compound; symmetry; functional; modulus of elasticity in shear [GPa]; Young's modulus (Y) [GPa]
Sr6CaSn(BO3)6; R-3; r2SCAN meta-GGA; 44; 111
Cd4NaAs3; R-3m; r2SCAN meta-GGA; 21; 54
AlAg17Pt9; R3m; r2SCAN meta-GGA; 46; 125
Heusler InZrNi2; Fm-3m; r2SCAN meta-GGA; 59; 157
CrFeLa2O6; P21/c; r2SCAN+U; 89; 230
AlPd2Ca2; C2/c; DFT-LDA; 32; 85
Sn2CuCoHf2; P3m1; r2SCAN meta-GGA; 72; 182
Ti5HfC6; C2/m; r2SCAN meta-GGA; 189; 456
ZnNi16Mn15; Fm-3m; r2SCAN meta-GGA; 75; 194
Ni4Hf3Ge4; Immm; r2SCAN meta-GGA; 96; 244
HfZr4N5; R-3m; r2SCAN meta-GGA; 163; 403
Ti2GeN; P63/mmc; r2SCAN meta-GGA; 93; 239
Rh3CaSi2; Imma; r2SCAN meta-GGA; 89; 226
Re2N; P63/mmc; r2SCAN meta-GGA; 209; 538
Nb4CuTe2Se6; C2/m; r2SCAN+D4; 24; 62
spinel CdLu2Se4; -; r2SCAN meta-GGA; 21; 57